DFT results

Crystal & Space group & Case & Functional & Result & lab value \\
\hline
Mg6SbAsN2 & #123 & - & DFT-HSE06 & complexity factor of the holes in HSE06 1.2; hole mass in HSE06, in the lightest direction 0.32 mₑ; hole mass in HSE06, in the heaviest direction 0.78 mₑ; least vertical distance from the holes' band to the next, near its edge, in HSE06 0.04 eV; assured complexity factor of the holes in HSE06 1.2; assured density-of-states mass of the holes in HSE06 0.45 mₑ & - \\
defect chalcopyrite cadmium aluminum selenide & #82 & - & DFT-r2SCAN & electronic permittivity by r2SCAN 5.52 & - \\
Zn2BeTe3 & Cc & (010) surface, slab: large & the study of adsorption in HSE06 (starting from r²SCAN+rVV10's structures) & adsorption energy of H2O by HSE06 -0.99 eV & - \\
ScNbN2 & #166 & (10-14) slab & DFT-PBEsol & work function 2.7 eV & - \\
VF4 & Pmna & - & r²SCAN+U+rVV10 & density 3.48 g/cm³; energy above competing phases 11 meV/atom & VF4 (hexagonal): density = 3150 kg/m³ \\
Ca3La3Cu16Al7 & #160 & - & DFT-r2SCAN & density 5.93 g/cm³; cohesive energy 3.89 eV/atom; states at Fermi level 0.483 per eV per atom & - \\
Ge3MoTe3O2F16 & #5 & - & r²SCAN+D4 & volume 15 Å³/atom & - \\
Ga24B8N31F & #1 & - & DFT-HSE06 & magnetic moment 0.0 μB/atom & - \\